Calculated properties

Task: estimate the HISS result for O interstitial near the m-HfO₂(001)/a-SiO₂ interface (0.1 Å into the amorphous SiO2 from interface 2, bonded to 2 Si at charge 0, bonded to 2 Si at charge -2) (remark: one site in one model; a metastable level in HSE06; includes a wider rearrangement of the stack; the defect moves or rebonds away from this site; its depth differs with its charge; the same calculation in HSE06 missed its lab check).
Answer: thermodynamic transition level ε(-1/-2) referenced to the valence band maximum of monoclinic HfO₂ 0.79 eV